Compound & Symmetry & experimental value & Method & Remark & Calculated band gap [eV] \\
\hline
CdBeSe$_{2}$ & Pna2$_{1}$ & - & evGW0 & - & 3.4 \\
wurtzite-derived Zn$_{3}$MoN$_{4}$ & - & - & r2SCANh & - & 3.2 \\
Sc2ZrOs2Cd & P4/mmm & - & r²SCAN & - & 0.0 \\
MgZn2Te3 & Cc & - & HSE06 & - & 2.6 \\
CuMg8Al15O32 & R-3m & - & r²SCAN & - & 1.7 \\
Tl$_{2}$PbHfSe$_{4}$ & C2/c & - & G0W0 with spin-orbit coupling & - & 1.1 \\
ErO(NO3) & Aem2 & - & r2SCAN+rVV10 & 4f levels left out & 3.3 \\
calcium metavanadate & C2/m & - & HSEsol & - & 4.7 \\
HfSi$_{2}$O$_{6}$ & Ibam & - & HSE06 & - & 6.8 \\
Mg$_{4}$Nb$_{2}$O$_{9}$ & P-3c1 & - & DD-r2SCANH with spin-orbit coupling & - & 6.5 \\
NaPd$_{2}$Ag & I4/mmm & - & r²SCAN & - & 0.0 \\
Th2S3-type Ti2O3 & Pnma & Ti2O3 (corundum, R-3c): band gap 0.1 eV (approximate, low-temperature insulating phase) & HSE06 & - & 0.8 \\
Ga2AlAsTe3 & Cm & - & HSE06 & - & 0.8 \\
MgAg$_{2}$In & Fm-3m & - & r²SCAN & - & 0.0 \\
In$_{3}$AlO$_{6}$ & R-3 & - & HSE06 & - & 3.3 \\
ZrGe$_{2}$O$_{6}$ & P-31m & - & HSE06 & - & 5.3 \\
FeNiP & Pnma & - & r²SCAN & - & 0.0 \\
Cu2ZnSiTe2S2 & C2 & - & HSE06+D3 & - & 2.0 \\
Cd$_{2}$Ge$_{2}$AsP$_{3}$ & C2 & - & DD-RSH-CAM with spin-orbit coupling & - & 1.4 \\
BiScTe3 & P21/m & - & r2SCAN+rVV10 & - & 1.0 \\
indium vanadate & P-1 & - & HSE06 & - & 4.9 \\
CaMg$_{7}$In$_{8}$Se$_{16}$S$_{4}$ & P3m1 & - & HSE06+D3 & - & 1.7 \\
tin(II) oxide carbodiimide & Pccn & - & HSE06 & - & 1.7 \\
Mg$_{5}$SeS$_{4}$ & R-3m & - & HSE06 & - & 2.9 \\